Computed values

| Formula | Symmetry | System | Theory | Remark | Result |
|---|---|---|---|---|---|
| C4H5BrClN3 | P-1 | under an applied pressure of 1 GPa | PBEsol+D3(BJ) | doubtful | directionally averaged hole effective mass (harmonic mean) 1.486 m₀ |
| Li2CrBr4 | C2/m | - | vdW-DF-C09 | - | largest on-site spin moment 3.698 μ_B |
| VCo | Pm-3m | +3% uniaxial strain along [111] | GGA-PBEsol | - | net spin moment 0.93 μB/atom |
| BiScCl6 | R-3 | - | HSE | - | theoretical lowest direct bandgap 4.246 eV; VRH shear modulus G 15.13 GPa; E_Hill 35.91 GPa; c11 34.68 GPa; c12 2.56 GPa; c13 15.38 GPa |
| TaVO5 | Pmc2_1 | - | LDA | - | conduction-band effective mass 1.64 m₀ |
| K3MoTe4 | I-43m | - | PBEsol+DMFT | - | maximum dynamically screened moment of a d shell in the paramagnetic state 0.903 μ_B; max. d-shell μ_inst 1.972 μ_B; quasiparticle mass renormalization 1.608 |
| TaZnGa2 | P4/mmm | fixed TaZnAl2 cell | LDA | - | average DOS within approximately ±0.2 eV of the Fermi level 0.506 states/eV per atom |
| CaSnBi2O8 | Imm2 | - | MACE-MPA-0+D3(BJ) (machine-learned potential) | - | shear sound speed (polycrystalline) 2.317 km/s; Debye temperature from elastic constants 321.1 K |
| MgSnCl6 | P312 | - | WC | - | cell volume per atom 22.9 Å³/atom |
| thortveitite (Sc2Si2O7) | C2/m | - | vdW-DF-cx | doubtful: it includes the strain energy of another functional's geometry | E_form -3.31 eV atom⁻¹ |
| U2Pd2Sn | P4/mbm | - | GGA-PBEsol | - | cell volume per atom 21.1 Å³/atom |
| PbSnMgSe3 | Imm2 | - | HSE | - | theoretical energy gap 0.77 eV |